An O atom (neighbours Ga at 1.90 Å (which has 5 O), In at 2.06 Å (5 O), In at 2.18 Å (6 O)) in amorphous InGaZnO4 of low density (5.53 g/cm³) (defect-free, quenched sample 6, 1 eV broadening, energy scale calibrated to ZnO's measured peak) was studied in r²SCAN with a full core hole (remark: not checked against measurements; a learned potential made the glass), where its absolute height of the 1st of 4 peaks in the oxygen K-edge absorption spectrum equals 0.66 Mb, its oxygen K-edge photoabsorption cross section at peak 2 of 4 equals 0.87 Mb, its O K-edge NEXAFS cross section at the 3rd of 4 maxima equals 0.80 Mb and its cross section at the 4th of 4 maxima in the O K-edge XANES equals 0.38 Mb.

An O atom (neighbours Ga at 1.82 Å (which has 4 O), Ga at 1.83 Å (4 O), Zn at 2.02 Å (5 O)) in amorphous GaZnO_x (Ga/Zn = 5/1) (undefected host, quenched structure no. 3, broadening width 1 eV, energies corrected to reproduce the experimental peak in ZnO) was studied in r²SCAN with a full core hole (remark: not checked against measurements; a learned potential made the glass), where its height of the only peak in the O K-edge absorption cross-section equals 1.35 Mb.